monoclinic ZrO2 (space group P21/c), Cl on O's site next to F on O's site, charge +1, spin 1/2, on the O site with 3 Zr at a mean 2.09 Å and the O site with 3 Zr at a mean 2.09 Å, about C1 symmetry, nucleus: Zr with 5 O at 2.11 to 2.21 Å, 1 F at 2.30 Å and 1 Cl at 2.45 Å, with the most spin by HSE (remark: hardly checked against measurements for such a metal; the orbital term is left out, and may be large; the isotropic part lacks core polarization) => ⁹¹Zr anisotropic hyperfine coupling constant b (A∥ = a + 2b) 13.6 MHz
HZO (HfZrO4) (space group Pc, monoclinic), complex formed by Ti on the Hf site and Al on the Zr site, polar orthorhombic phase, Hf and Zr in alternate (001) planes, charge 0, spin 1/2, about C1 symmetry, nucleus: Zr with 7 O at 2.03 to 2.30 Å, 3.69 Å from the atom with the most spin by r2SCAN on HSE06 geometries (remark: a lower, rearranged state exists; the isotropic part lacks core polarization; in a test radical the isotropic part was over 25% off the all-electron value) => ⁹¹Zr anisotropic hyperfine coupling constant b (A∥ = a + 2b) 0.15 MHz